Computed values

Q: What does DFT (r2SCAN) give for Ba4 Ca1 Te5 (space group R-3m) (remark: without LO-TO splitting)?
A: The highest zone-center phonon is 185 cm⁻¹.

Q: What does MACE-MPA-0 (machine-learned potential) give for As2 In4 N1 P1 (space group Cm) (+2% uniaxial deformation along [001]) (remark: without LO-TO splitting)?
A: The highest zone-center phonon is 427 cm⁻¹.

Task: estimate the hybrid DFT (HSE06) result for Al1 H1 Sn1 Sr1 (space group P3m1) (remark: without LO-TO splitting).
Answer: highest zone-center phonon 1329 cm⁻¹

Q: What does DFT-PBEsol give for Al5 N6 Sc1 (space group P3m1) (ε_biax = +3% in the (0001) plane) (remark: without LO-TO splitting)?
A: The highest zone-center phonon is 803 cm⁻¹.